Calculated properties

crystal  space group  theory  remark  result  experiment
cubic molybdenum (Mo)  Fm-3m  GGA-PBEsol  doubtful: the cell is unstable against strain in DFT  elastic constant C11 130.1 GPa; elastic constant C12 325.0 GPa; elastic constant C44 2.05 GPa  -
orthorhombic InB₃N₄  Imm2  PBE+D3(BJ)  without LO-TO splitting  highest zone-center phonon frequency 1637 cm-1  -
β-plumbous fluoride  -  GGA-PBE  doubtful  static dielectric constant 35.3  static permittivity 29 (fluorite, single crystal, 298 K)
rhombohedral Cu₂NiCo₂  R3m  GGA-PBEsol  -  lattice constant a 2.469 Å; lattice constant c 30.48 Å; density 9.404 g/cm³; mean distance to the nearest neighbour 2.437 Å; shortest distance from Cu to its first shell of neighbours 2.469 Å; longest distance from Cu to its first shell of neighbours 2.531 Å  -